{"compound": "Na3Ag2Cl5", "space_group": "Immm", "system": "(010)-oriented surface, thickness t = 5.5 Å", "method": "DFT (PBEsol)", "mean distance to the closest neighbouring atom [Å]": 2.701, "film thickness (nucleus to nucleus) [Å]": 3.477, "minimum interatomic distance [Å]": 2.658}
{"compound": "SrMgSe2", "space_group": "R-3m", "system": "neutral selenium-site vacancy (V_Se), in-plane biaxial strain of -1.5%, (0001) orientation (pseudocubic {111}), 28-atom simulation cell", "method": "HSE06@PBE", "remark": "doubtful", "calculated max. energy gap near EF [eV]": 1.486}
{"compound": "CaCl2", "space_group": "Fm-3m", "experiment": "CaCl2 (Pnnm): band gap 10.5 eV (single crystal, XPS and quantum yield)", "method": "AM05", "calculated band gap [eV]": 4.81}
{"compound": "ordered Ga0.2Al0.8As", "space_group": "Imm2", "system": "neutral gallium self-interstitial (Ga_i), pure-element reservoirs, 30-atom supercell", "method": "PET-OMat-S (machine-learned potential)", "defect formation energy [eV]": 2.44}